V2WMo in Fm-3m | r2SCAN | Im ε<sub>inter</sub> at ħω = 3 eV: 21 | Im ε<sub>inter</sub> at ħω = 5 eV: 18
NbSnSb in Fmmm | r2SCAN | ω<sub>p</sub>: 2.86 eV | rms electron group velocity at E<sub>F</sub>: 4.60 ×10⁵ m/s | ρ<sub>0λ</sub> product: 29.9 ×10⁻¹⁶ Ω m² | minimum plasma frequency: 2.65 eV | ħω_p (max): 3.20 eV | ρλ along the most favorable axis: 23.9 ×10⁻¹⁶ Ω m²
La<sub>5</sub>RuBi<sub>2</sub> in Pnma | r²SCAN+rVV10 | orbital-resolved DOS at E<sub>F</sub> for La 5d (eV⁻¹ per La atom): 0.98 | orbital-resolved DOS at E<sub>F</sub> for La 4f (eV⁻¹ per La atom): 0.098 | orbital-resolved DOS at E<sub>F</sub> for Ru 4d (eV⁻¹ per Ru atom): 0.34 | orbital-resolved DOS at E<sub>F</sub> for Bi 6s (eV⁻¹ per Bi atom): 0.008 | orbital-resolved DOS at E<sub>F</sub> for Bi 6p (eV⁻¹ per Bi atom): 0.15
WRh6Pt in C2/m | r2SCAN | Im ε<sub>inter</sub> at ħω = 0.5 eV: 207 | Im ε<sub>inter</sub> at ħω = 0.75 eV: 119 | Im ε<sub>inter</sub> at ħω = 1 eV: 90 | Im ε<sub>inter</sub> at ħω = 1.25 eV: 69 | Im ε<sub>inter</sub> at ħω = 1.5 eV: 53 | Im ε<sub>inter</sub> at ħω = 2 eV: 36
ZnSnBiSb in R3m | r²SCAN+rVV10 | orbital-resolved DOS at E<sub>F</sub> for Sb 5p (eV⁻¹ per Sb atom): 0.11
C8H6O5Pb in P21/c | r²SCAN+rVV10 | B/G: 2.66 | speed of longitudinal sound waves: 3.80 km/s | transverse wave speed c<sub>T</sub>: 1.90 km/s | mean sound velocity v<sub>m</sub>: 2.14 km/s | θ<sub>D</sub>: 293 K | minimum lattice thermal conductivity κ<sub>min</sub>: 0.90 W/(m·K)
NaNiCo<sub>3</sub>O<sub>8</sub> in C2/m | r²SCAN+U | CBM effective mass: 6.50 m0
Mg(VO)<sub>2</sub>(PO<sub>4</sub>)<sub>2</sub> in P2<sub>1</sub>/c | r²SCAN+U | Bader volume averaged over Mg sites: 4.7 Å^3 | Bader volume averaged over V sites: 7.2 Å^3 | Bader volume averaged over P sites: 2.7 Å^3 | Bader volume averaged over O sites: 14.6 Å^3
Ti<sub>2</sub>Co<sub>3</sub>Pt<sub>3</sub> in Pmmm | r2SCAN | single-crystal elastic constant C44: 178 GPa | single-crystal elastic constant C55: 144 GPa | single-crystal elastic constant C66: 149 GPa
La<sub>6</sub>Ru<sub>2</sub>Au in C2/m | r2SCAN | orbital-resolved DOS at E<sub>F</sub> for La 5d (eV⁻¹ per La atom): 0.87 | orbital-resolved DOS at E<sub>F</sub> for La 4f (eV⁻¹ per La atom): 0.11 | orbital-resolved DOS at E<sub>F</sub> for Ru 4d (eV⁻¹ per Ru atom): 0.42 | orbital-resolved DOS at E<sub>F</sub> for Au 5d (eV⁻¹ per Au atom): 0.085
TaNi<sub>5</sub>Cu<sub>2</sub> in I4/mmm | r2SCAN | V<sub>zz</sub> at the Ta nucleus: -1.88 ×10²¹ V/m² | Ta quadrupolar asymmetry parameter η<sub>Q</sub>: 0.00 | magnitude of the Ta quadrupole coupling constant: 144 MHz | highest-frequency Ta NQR line: 30.8 MHz | V<sub>zz</sub> at the Cu nucleus: -0.18 ×10²¹ V/m² | Cu quadrupolar asymmetry parameter η<sub>Q</sub>: 0.00
Fe4NiIr7 in P-3m1 | r2SCAN | magnetic polarization J: 0.082 T | DOS spin polarization at E<sub>F</sub>: -6 %
TeSe<sub>2</sub> in C2/m | HSE06 | calculated smallest direct band-gap energy E<sub>g</sub>,dir: 1.59 eV | calculated SOC-corrected band gap: 1.16 eV | calculated direct band gap with SOC: 1.57 eV
C<sub>16</sub>H<sub>10</sub>O<sub>10</sub>Zn<sub>2</sub> in P-1 | r²SCAN+rVV10 | O 2p PDOS per atom integrated over occupied states: 4.8 | O 2p-band center vs. VBM (occupied states): -4.00 eV
Rh<sub>3</sub>As<sub>2</sub> in P2<sub>1</sub>/m | r2SCAN | Bader volume averaged over Rh sites: 16.9 Å^3 | Bader volume averaged over As sites: 18.7 Å^3
Sr2Zn3Ga4Sn in P-4m2 | r2SCAN | volume: 21.2 Å3/atom